Computed values

With r2SCAN+SOC, we obtain for NbWGeSi3 [Pm] a density of electronic states g(E) within roughly 0.4 eV on either side of the Fermi level of 0.247 states/eV per atom.
Calculations on a Zn<sub>Be</sub> center (site 3 of 3) in Al<sub>4</sub>Be<sub>5</sub>Fe<sub>2</sub> [C2/m] (1 in 15) with vdW-DF-cx yield a density of electronic states g(E) within roughly 0.4 eV on either side of the Fermi level of 0.380 states/eV per atom.